Calculated properties

CaPd4Au8 (I4/mmm, tetragonal) / RPBE / adsorption energy of OOH by RPBE: 3.15 eV
Pd4Te (Fdd2) / RPBE (remark: +3.56 eV on another face) / adsorption energy of OOH by RPBE: 4.24 eV